rev-vdW-DF2 gives the reaction HCOOH* → CHOH* + O* on Rh(111) precovered with 3.0 PF3 per nm² (1.01 nm² cell) (remark: this method missed its lab check on clean surfaces' barriers; an adsorbed state may be short-lived; the barrier may be too high, as the path starts above the reactants' lowest state) an activation energy of the reverse reaction from the separately adsorbed products of 0.78 eV. r²SCAN+rVV10//rev-vdW-DF2 gives H transfer from adsorbed CH₃CH₂I to the surface, leaving adsorbed CH₂CH₂I, on Ru(0001) already bearing 1.9 MeCp ligands per square nanometer (1.59 nm² of surface per periodic cell) (remark: the same calculation in rev-vdW-DF2 missed its lab check on clean surfaces' barriers; an adsorbed state may be short-lived; the saddle is mainly another motion than the bond's breaking; further bonds break past the saddle) an activation energy of the reverse reaction from the separately adsorbed products of 0.05 eV. optB88-vdW//rev-vdW-DF2 gives the dissociation of adsorbed SiH₃CH₃ into adsorbed CH₃ and SiH₃ on Si-terminated TaSi₂(101̄2) with 6.5 preadsorbed I atoms per nm² (1.53 nm² of surface per periodic cell) (remark: the same calculation in rev-vdW-DF2 missed its lab check on clean surfaces' barriers; the surface itself rearranges; the layer rearranges into a higher form than its reference, and a lower one may exist; an adsorbed state may be short-lived; the barrier may be far too high, as the path may not begin at the reactant's lowest pose; the search may have missed a lower arrangement of the layer; only an estimate, as no saddle converged) an activation energy of the reverse reaction from the separately adsorbed products of 0.52 eV. r²SCAN+rVV10//rev-vdW-DF2 predicts that the reaction SiH₂I₂* → SiH₂I* + I* on Co/Si-terminated CoSi(100) precovered with 1.9 (Cp) per nm² (1.56 nm² of surface per periodic cell) (remark: the same calculation in rev-vdW-DF2 missed its lab check on clean surfaces' barriers; the barrier may be too high, as the path starts above the reactants' lowest state; the slab's lower magnetic state isn't used) has an activation energy of the reverse reaction from the separately adsorbed products of 1.24 eV and a saddle-point energy with respect to the gaseous reactant of -2.02 eV. optB88-vdW//rev-vdW-DF2 predicts that Si₃H₈(ads) → SiH₃SiH₂SiH₂(ads) + H(ads) on Mo₃Si(110) (Si termination, Cl precoverage 8.9 nm⁻²) (1.35 nm² of surface per periodic cell) (remark: the same calculation in rev-vdW-DF2 missed its lab check on clean surfaces' barriers; the surface itself rearranges; the layer rearranges into a higher form than its reference, and a lower one may exist; an adsorbed state may be short-lived; the barrier may be too high, as the path starts above the reactants' lowest state; the saddle has no imaginary mode on a rigid slab; the barrier may be too low, as DFT didn't follow the whole path) has an activation energy of the reverse reaction from the separately adsorbed products of 1.20 eV. rev-vdW-DF2 gives the reaction BH₃* + F* → BH₂* + HF* on Mo(321) precovered with 10.8 F per nm² (1.11 nm² of surface per periodic cell) (remark: this method missed its lab check on clean surfaces' barriers) an activation energy of the reverse reaction from the separately adsorbed products of 0.54 eV.